## gas-phase protolysis Ni(acac)2 + N2H4 → Ni(NH2NH)(acac) + Hacac, Hacac: acetylacetone (enol), acac: acetylacetonate
PW6B95-D3(BJ)//ωB97X-D3(BJ) results
remark: the same calculation in ωB97M-V missed its lab check on activation energies; a ground state's spin is unsure; spin-contaminated
singlet TS enthalpy at 298 K with respect to the isolated reactants (step 1 of 2): 55.0 kJ/mol

## monoclinic HfO2 (P21/c), vacancy of Hf, charge +1, spin 1/2, about C1 symmetry, nucleus: O with 3 Hf at 2.08 to 2.19 Å and 1 O at 2.19 Å, 2.19 Å from the atom with the most spin
DFT-HSE06 results
remark: a lower, rearranged state exists; the state is in doubt
p-orbital spin population in the atom's PAW sphere: 0.258 electrons

## second transition state in the aqueous oxidation of the Si-Si bond of SiF-Si across the dimer of a nine-atom cage cut from Si(100) and capped with H (a cluster model of silicon) by HO2⁻, 3 further explicit waters, etchant at 1 mol/L, multistep oxidation; at this point: Si-Si breaks
ωB97M-V/SMD//B3LYP-D4 results
WBI of the Si–Si bond to the leaving group: 0.22
q_IAO(central Si): 1.04 e
IAO-derived partial atomic charge on the Si being displaced: -0.39 e

## Cl_Si defect 3.3 Å beneath the Ni/Si-terminated (010) surface of NiSi, axes b < a < c
rev-vdW-DF2 results
remark: this method missed its lab check on pure metals
incorporation energy of Cl in place of Si (Cl supplied by gaseous HCl minus ½ H2, displaced atom going to crystalline Si): 2.96 eV
energy of segregation from the corresponding site 5.0 Å deep to this site (negative if favorable): -0.01 eV

## glassy InGaZnO4, O atom (bonded to 1 In and 2 Ga; 2.75 Å from the defect) at an O vacancy holding one H (charge -1; as H on metal; the missing O was bonded to 1 In, 1 Ga and 1 Zn; nearest metals In at 1.6 Å, Ga at 1.7 Å, Zn at 2.5 Å, Zn at 2.7 Å and Ga at 3.7 Å)
LAK on r²SCAN geometries results
remark: such values missed their lab check; a learned potential made the glass; metals trap two of the electrons, and in HSE06 such forms are almost never as stable as charge +1
oxygen-17 quadrupolar coupling C_Q: 4.52 MHz

## MoSi2(10-11) surface reaction C2H4* → CH2CH* + H* (hexagonal crystal structure, Si-terminated slab)
r²SCAN+rVV10//rev-vdW-DF2 results
remark: the same calculation in rev-vdW-DF2 missed its lab check
activation barrier relative to the adsorbed reactant: 0.83 eV
apparent activation barrier, referenced to the gas-phase reactant: -0.86 eV

## aqueous cleavage of the Sn-O bond of Sn(CH3)(OH)2-OSn(OH)2CH3 (a cluster model of a tin-oxo resist) by OH⁻, 3 further explicit waters, etchant at 1 mol/L, hydrolysis
ωB97M-V/SMD//B3LYP-D4 results
remark: this method missed its lab check; the change with temperature is unreliable; rough, as its top isn't a saddle; the metal has fewer neighbors than in many solids, so may react far more easily than its film; the metal may hold too few waters; ωB97M-V's barriers on metals are below measured ones; forms with a further bridge, which can be much lower, were left out
Gibbs energy of activation at 80 °C taken as the largest increase from the reactants or any preceding minimum: 33.5 kJ/mol
log₁₀(k_TST/s⁻¹) per bond (80 °C, [etchant] = 1 M): 7.9

## rearranged form of bare C54-TiSi2(001), after adsorbing 11.5 H per nm², 1.57 nm² cell
rev-vdW-DF2//r²SCAN+rVV10 results
remark: a rebuilt layer, which a real surface needn't reach
φ: 4.45 eV
work-function difference, modified minus unmodified surface: -0.13 eV

## w-Al0.67Sc0.33N(0001) parallel-plate capacitor (TiN(001) plates, shorted, V = 0), 8 cation planes thick, ordered alloy with zigzag chains of the rarer cation, rock-salt TiN strained to fit the film, abrupt single-domain model
TASK on r²SCAN+rVV10 geometries results
remark: the same calculation in HSE06 missed its lab check; the electrode is strained by up to 5.6%; a band edge is near the Fermi level in r2SCAN+rVV10, so carriers may spill into the film
electron barrier Φe at the interface with negative bound polarization charge: 1.49 eV
electron Schottky barrier height with polarization pointing toward the interface: 0.27 eV
Φp (P pointing away from the interface): 2.15 eV
Φp (P pointing toward the interface): 3.37 eV

## an O vacancy in amorphous In-Ga-Zn oxide (In:Ga:Zn = 1:3:6)
HISS results
remark: a learned potential made the glass; not checked against measurements
site-to-site standard deviation of the minimum single-hop vacancy migration barrier, q = +2: 0.36 eV

## ReF3 + O⁺ + 2e⁻ channel in the electron ionization of gas-phase ReOF3
PBE0-D3(BJ)//ωB97X-D3(BJ) results
remark: not checked against measurements
0 K thermochemical threshold energy: 19.97 eV

## gas-phase dissociative ionization e⁻ + Al(OEt) → Al⁺ + OEt + 2 e⁻
CCSD(T)//ωB97X-D3(BJ) results
remark: not checked against measurements; a structure keeps a stray imaginary mode
0 K thermochemical threshold energy: 11.04 eV

## extra Cu atom in FSG dielectric (SiOF) (7% F), charge 0, mean over cells
HSE06 on r²SCAN geometries results
remark: not checked against measurements; the glass is a bond-switching model
diffusion barrier for 10 Å of travel starting at the global-minimum site: 0.36 eV

## bare Si(100), with buckled dimers (p(2×2)), C atom (bonded to O and Mo, and to Si of the surface) of intact adsorbed Mo(CO)6, coverage 0.85 per nm²
HSE06 ΔSCF on r²SCAN+rVV10 geometries results
remark: not checked against measurements; at best metastable, as a reacted form is lower; less sure, as electrons probably drifted into a level that the hole pulls down
core-level C 1s binding-energy shift (relative to C bonded to O and Mo in gaseous hexacarbonylmolybdenum): -3.05 eV

## HF-mediated In–P bond scission in the InP model cluster In(OH)2(H2O)-PH2 in water, no further explicit waters, etchant at 1 mol/L, a path on which the metal first binds the new group
LC-ωPBE-D3(BJ)/SMD//B3LYP-D4 results
remark: this method missed its lab check; the change with temperature is unreliable; the metal has fewer neighbors than in many solids, so may react far more easily than its film; the metal may hold too few waters; ωB97M-V's barriers on metals are below measured ones
log₁₀(k_TST/s⁻¹) per bond (80 °C, [etchant] = 1 M): -0.1

## beta-N4Si3, yttrium-on-silicon substitution
DFT-r2SCAN results
distance between Y and its nearest neighbor N in the 0 charge state: 2.18 Å
off-centre displacement of the Y atom at charge 0: 2.12 Å
distance between Y and its nearest neighbor N in the -1 charge state: 2.10 Å
off-centre displacement of the Y atom at charge -1: 0.19 Å

## P at the Σ11 (113)[1-10] symmetric tilt grain boundary in fcc Ir, substituting for Ir, 8.16 solute atoms per nm²
r²SCAN + Landauer transport results
remark: this method missed its lab check on pure metals' clean boundaries; the solute changed the boundary's structure; may not be converged
excess specific resistance relative to the clean boundary: 0.374 fΩ m²
specific resistance: 0.658 fΩ m²
mean electron reflectance: 57.3 %
area-normalized Landauer conductance: 0.8709 ×10¹⁵ S/m²

## Ag3Sb (Pmmn), r2SCAN structure, axes a < c < b
LAK results
product of bulk resistivity and electron mean free path for current along a, with constant mean free path: 34.1 ×10⁻¹⁶ Ω m²
resistivity–mean free path product for transport along b, constant-λ approximation: 48.6 ×10⁻¹⁶ Ω m²
(ρ₀λ)_c, constant mean free path: 54.8 ×10⁻¹⁶ Ω m²
constant-mean-free-path ρλ (harmonic mean over the three principal axes): 44.0 ×10⁻¹⁶ Ω m²

## α-cristobalite SiO2(101) with 4.9 single silanols per nm², O atom (in Cl3H3HfO4Ta; bonded to Ta and Hf; accepting an H bond from O) of the adsorbed product of the step Ta-O-H* + HfCl4 → Ta-O-HfCl3* + HCl (earlier: TaCl5 binds at O-H and loses Cl as HCl, then H2O replaces the grafted group's Cl with OH, releasing HCl (four times)), coverage 0.61 per nm²
r²SCAN ΔSCF on r²SCAN+rVV10 geometries results
remark: not checked against measurements; the product may have lower forms
O 1s BE shift from O with 2 bonded H neighbors in H2O vapor: -3.47 eV
initial-state contribution to the O 1s core-level shift relative to O bonded to 2 H in gas-phase H2O: 0.24 eV
core-hole screening part of the O 1s CLS relative to O coordinated to 2 H in an isolated H2O molecule: -3.71 eV

## OH group replacing one S atom in a suspended 1T-SnS2 monolayer
DFT-HSE06 results
remark: such sites, shapes and spins missed their lab check
net spin magnetic moment (q = +1): 0.0 μ_B
net spin magnetic moment (q = -1): 0.0 μ_B

## amorphous indium zinc oxide with an atomic In:Zn ratio of 1:2, Zn atom (bonded to 4 O; 3.90 Å from the defect) at an O vacancy holding two H (charge 0; as two H on metals; the missing O was bonded to 4 In; nearest metals In at 2.3 Å, In at 2.6 Å, In at 2.6 Å, In at 2.8 Å and Zn at 3.0 Å)
LAK on r²SCAN geometries results
remark: such values missed their lab check; a learned potential made the glass
nuclear quadrupole coupling constant C_Q of ⁶⁷Zn: 14.7 MHz

## gaseous TaF4Cl, name: chlorotetrafluorotantalum
B2GP-PLYP-D3(BJ)//ωB97X-D3(BJ) results
remark: not checked against measurements
vertical ionisation energy (VIE): 12.98 eV
adiabatic IP: 11.29 eV
electron affinity (vertical): 0.82 eV
adiabatic electron affinity: 1.42 eV
vertical detachment energy of the anion: 2.10 eV

## CHCH(O)CHCHC adsorbate on W(110)
rev-vdW-DF2 results
remark: this method missed its lab check
energy of formation from CH4(g), H2O(g) and H2(g): 3.13 eV

## structural model 2 of SiO2 on (001)-oriented Si, Si dangling bond (backed by three O) (charge +1; 1.5 Å into the amorphous SiO2 from the interface; nearest its centre are Si at 0.0 Å, O at 1.6 Å and O at 1.6 Å) in a stack
PBEsol on HSE06 geometries results
remark: atoms' shifts narrowly missed their lab check; one small model of the interface
initial-state shift in the 2p binding energy of one silicon atom caused by the defect centered 3.7 Å away: 0.45 eV
initial-state shift in the 2p binding energy of one silicon atom caused by the defect centered 3.9 Å away: 0.20 eV